Task: estimate the TASK on r²SCAN geometries result for α-phase Ga2O3 (space group R-3c) with 3.12% of the Ga atoms replaced by Mo (1.3×10²¹ cm⁻³) (neutral dopants on a regular lattice, r2SCAN cell of the dopant-free crystal, SOC off) (remark: not checked against measurements).
Answer: Mo character at the bottom of the conduction band 0.5 % and energy of the minority-spin conduction band edge relative to the majority-spin edge 0.038 eV

Task: estimate the PBEsol on HSE06 geometries result for Ta substituting for Ga in ZB GaAs (charge +1, spin 1/2, about D2d symmetry, nucleus: As with 4 Ga at 2.45 to 2.46 Å, 4.73 Å from the atom with the most spin, mean of 4 alike) (remark: the isotropic part lacks core polarization; in a test radical the isotropic part was over 25% off the all-electron value).
Answer: ⁷⁵As isotropic hyperfine coupling constant a_iso -1.55 MHz and b(⁷⁵As) (anisotropic hf term, A∥ = a + 2b) 1.82 MHz

Q: What does rev-vdW-DF2 give for the band of the bend of CH bonded to two C and Ru (the 6th highest in wavenumber of 6 such; 3 modes per cell) at the reacting site after the step RuCp2 → Ru(C5H5)* + C5H5* on W(110) with no preadsorbed species (1.1 nm² supercell) (remark: not checked against measurements; the product may have lower forms)?
A: The infrared intensity per cell for polarization perpendicular to the surface is 49 km/mol.

Task: estimate the PBEsol on HSE06 geometries result for a pair made of Si substituting for B and Si substituting for B in zincblende BN (+1 charge state, S = 1/2, near-C2v symmetry).
Answer: total boron spin population 0.29 electrons, total nitrogen spin population 0.33 electrons and total silicon spin population 0.37 electrons

Q: What does r²SCAN give for a Zn atom (bonded to 5 O; 2.43 Å from the defect) at interstitial H (charge -1; as a hydroxyl; nearest metals Ga at 2.4 Å, Zn at 2.4 Å, In at 2.7 Å, Ga at 3.0 Å and Ga at 3.0 Å) in amorphous oxide with a metal composition of In:Ga:Zn = 1:3:2 (remark: not checked against measurements; a learned potential made the glass; metals trap two of the electrons, and in HSE06 such forms are almost never as stable as charge +1; without the cell's charged background, about 0.2 eV higher per unit of positive charge; with the core hole its sign may differ)?
A: The initial-state Zn 1s binding energy relative to the average for zinc in the defect-free film is -0.58 eV and the change in the atom's initial-state Zn 1s binding energy on introducing the defect is -0.37 eV.

Q: What does PBE0-D3(BJ) on r²SCAN+rVV10 geometries give for the reaction Sn-O + NH3 → Sn-NH2 + H-O of one molecule with one Sn-O bond in glassy SnO2 (for one representative 2.06 Å Sn–O bond, attacked Sn coordinated by 5 O, leaving O by 3 Sn, at 119° and 131° to the breaking bond) (remark: not checked against measurements; a learned potential made the glass; other bonds change too; the search is unsure in glasses with a metal)?
A: The energy of the pre-reaction complex relative to the gas-phase molecule and the bare glass is 1.81 eV.

Task: estimate the r²SCAN ΔSCF on r²SCAN+rVV10 geometries result for an N atom (bonded to 2 C, and to Ge of the surface) of intact adsorbed pyridine on (2×1)-reconstructed Si0.5Ge0.5(100) with each dimer atom capped by a single Cl (adsorbed at an areal density of 0.82/nm²) (remark: not checked against measurements; one random arrangement of the alloy; a bond of the surface opens).
Answer: initial-state part of the N 1s shift (relative to N bonded to 2 C in gaseous pyridine) 4.04 eV

Task: estimate the r²SCAN+rVV10//rev-vdW-DF2 result for SiHCl2 adsorbed on Si-terminated C54-TiSi2(111) precovered with 3.9 (Cp) per nm² (1.82 nm² cell) (remark: the same calculation in rev-vdW-DF2 missed its lab check on clean surfaces; the layer has a lower arrangement that the search missed).
Answer: ΔE_f (vs. HCl(g), SiH4(g), H2(g)) -1.41 eV

Task: estimate the HSE06 on r²SCAN geometries result for an O atom (neighbours Zn at 1.96 Å (which has 4 O), Zn at 1.99 Å (4 O), Zn at 1.99 Å (5 O), In at 2.19 Å (4 O); 2.51 Å from the defect) at an O vacancy with one H 2.9 Å away (charge -1; as H on metal; the missing O was bonded to 1 In and 3 Zn; the metals nearest to the vacant site are Zn at 1.5 Å, Zn at 1.6 Å, Zn at 1.9 Å, In at 2.7 Å and In at 2.9 Å) in amorphous In-Zn oxide (In:Zn = 1:2) (remark: such values missed their lab check; a learned potential made the glass; metals trap two of the electrons, and in HSE06 such forms are almost never as stable as charge +1).
Answer: NQCC C_Q for ¹⁷O -2.65 MHz and asymmetry η_Q of the quadrupole coupling tensor 0.52

Task: estimate the DD-PBE0 on HSE06 geometries result for a pair made of Be substituting for Ga and Zn substituting for Ga in wurtzite GaN (charge -1, spin 1/2, about C1 symmetry, nucleus: Ga with 4 N at 1.94 to 1.97 Å, 3.45 Å from the atom with the most spin).
Answer: C_Q(⁶⁹Ga) -9.89 MHz and Voronoi atomic spin population ρ -0.002 electrons

Task: estimate the r²SCAN ΔSCF result for an In atom (neighbours O at 2.12, 2.13, 2.14 and 2.14 Å; H at 1.87 Å; nearest metal In at 3.13 Å; 1.87 Å from the defect) at interstitial H (charge -1; as H on metal; nearest metals In at 1.9 Å, In at 2.0 Å, Zn at 2.5 Å, Zn at 2.8 Å and In at 3.0 Å) in amorphous InZnO_x (In/Zn = 2/1) (remark: not checked against measurements; a learned potential made the glass; usually not the lowest form at this charge; without the cell's charged background, about 0.2 eV higher per unit of positive charge).
Answer: In 3d chemical shift in binding energy, referenced to the average of all In sites in the defect-free film -0.06 eV

Q: What does r²SCAN+rVV10 give for hexafluorobutadiene adsorbed on hydroxylated monoclinic HfO2(001), with 7.6 bridging OH per nm² (adsorbed without dissociation, 0.95/nm²) (remark: at best metastable, as a reacted form is lower in r2SCAN+rVV10)?
A: The adsorbate charge state from Bader charge analysis (net charge, electron gain negative) is -0.15 e and the vacuum-level change caused by the adsorbate is 0.55 eV.

Q: What does PBEsol on rescaled r²SCAN geometries give for S bound to the Mo vacancy in orthorhombic MoN [Pnma] (S in a Mo vacancy surrounded by 5 Mo and 4 N, N host atoms displaced from ideal sites, vacancy creation included, S supplied by H2S decomposition to H2, removed Mo to pure Mo) (remark: not checked against measurements; the defect's cell may have distorted, which slightly raises its energy)?
A: The E_sol (no ZPE) is 4.35 eV and the energy of solution corrected for zero-point vibrations using r2SCAN frequencies is 4.29 eV.

Task: estimate the GGA-PBEsol result for the band of the Si-O stretch of O bonded to Ga and Si (mixed with the Ga-O stretch of O bonded to Ga and Si; one mode per cell) at the reacting site before the step O-H* + O-SiH2(NHtBu)* → (O)2SiH2* + tBuNH2 (earlier: SiH2(NHtBu)2 binds at O-H and loses NHtBu as tBuNH2) on a-InGaZnO4 (6.9 OH/nm²) (1.2 nm² supercell) (remark: not checked against measurements; one small patch, and a learned potential made the glass; rough, from few k-points).
Answer: total in-plane IR intensity per cell (both components added) 470 km/mol

Task: estimate the TASK on r²SCAN geometries result for Si3Ge (P-4m2) doped with zinc to 7.5×10²⁰ cm⁻³ (6.25% of the germanium sites) (chemically ordered alloy, periodic neutral impurities, r2SCAN lattice of the undoped host, spin-orbit coupling neglected) (remark: the same calculation in HSE06 missed its lab check).
Answer: computed shift in bandgap energy from the undoped to the doped crystal (host-like band edges) -0.170 eV

Task: estimate the HSE06 result for Sn on Sb's site in Al4Sb3As [P-43m] (an ordered alloy) (remark: a charge may not be stable; not checked against measurements).
Answer: highest thermodynamically stable charge state 1 e

Q: What does DD-RSH-CAM give for Na substituting for Ge in tetragonal GeSi3 [P-4m2] (atomically ordered alloy) (remark: this method missed its lab check)?
A: The (0/-) charge transition level below the CBM is 0.20 eV.

Task: estimate the r²SCAN with semicore states result for a Zn atom (bonded to 4 O at 1.95 to 2.04 Å) in amorphous InZnO_x (In/Zn = 1/5) (defect-free, melt-quenched sample 3) (remark: such values missed their lab check; a learned potential made the glass).
Answer: ⁶⁷Zn quadrupole coupling constant (C_Q) 15.9 MHz

Q: What does rev-vdW-DF2 give for Hf(cyclo[CCHCHCHCH])Cp(NH)Cl adsorbed on Hf/N-terminated HfN(100)?
A: The shortest Hf_ads–Hf_surf distance is 3.36 Å, the shortest C-Hf distance (adsorbate C, surface Hf) is 2.40 Å, the shortest Cl-Hf distance (adsorbate Cl, surface Hf) is 2.60 Å, the shortest N-Hf distance (adsorbate N, surface Hf) is 2.10 Å, the longest Hf-C bond length in the adsorbate is 2.53 Å and the length of the longest C-C bond within the adsorbed species is 1.46 Å.

Q: What does rev-vdW-DF2//r²SCAN+rVV10 give for the reaction O(surface) + 2 HF(g) → 2 F(surface) + H2O(g) on α-quartz SiO2(0001) with 9.7 F per nm², after replacing 2.8 O per nm² by 2 F each (1.44 nm² cell) (remark: not checked against measurements)?
A: The average reaction energy from zero to this coverage is -0.71 eV and the mean differential reaction energy over the coverage step from 2.1 per nm² to this coverage is -0.76 eV.

Q: What does PBE0-D3(BJ) on r²SCAN+rVV10 geometries give for one triplet O2 molecule in glassy TiO2 (most favorable site in one cell, center to nearest glass atom 1.99 Å before insertion, shortest contact after insertion 2.39 Å for O–O) (remark: not checked against measurements; a learned potential made the glass; the search can miss sites where the gas takes an electron or reacts)?
A: The incorporation energy relative to the isolated gas species (negative if bound) is 1.02 eV.

Q: What does optB88-vdW//rev-vdW-DF2 give for the reaction AlH3(N(CH3)3)* → AlH2(N(CH3)3)* + H* on Al/Ni-terminated NiAl(110) precovered with 3.2 PF3 per nm² (0.94 nm² surface supercell) (remark: the same calculation in rev-vdW-DF2 missed its lab check on clean surfaces' barriers)?
A: The reaction barrier measured from the adsorbed reactant is 0.03 eV, the E_TS relative to the gas-phase reactant is -2.03 eV and the transition-state energy relative to that on the clean surface, both referenced to the gas phase is -0.31 eV.

Q: What does ωB97M-V/SMD//B3LYP-D4 give for the rupture of the Si–N linkage of Si(NHSiH3)2(NH2)-NHSiH3, a molecular model of silicon nitride, by F⁻ together with NH4⁺ in aqueous medium (microsolvated by 3 additional H2O, c(preassociated etchant) = 1 mol/L, associative path) (remark: this method missed its lab check; probably overstates the barrier, as another protonated group would leave first; ωB97M-V's Si-N barriers are far below those from measured etch rates)?
A: The effective activation Gibbs energy at 25 °C (maximum rise above the lowest preceding minimum, reactants included) is 57.7 kJ/mol and the log10 of the pseudo-first-order Eyring rate constant per bond in s⁻¹ at 25 °C and 1 mol/L preassociated etchant is 2.7.

Task: estimate the RPBE on r²SCAN+rVV10 geometries result for a slab of Pca2_1 Hf0.5Zr0.5O2(111) in contact on both sides with the (111) surface of short-circuited iridium electrodes (6 cation planes thick, ordered alloy, fcc Ir strained to fit the film, abrupt single-domain model, polarization counted from cubic fluorite, with 1/2 O added for each outermost cation at its top interface, polarized away from the top interface) (remark: not checked against measurements).
Answer: E_z in the film (+z along the out-of-plane polarization) -3.6 MV/cm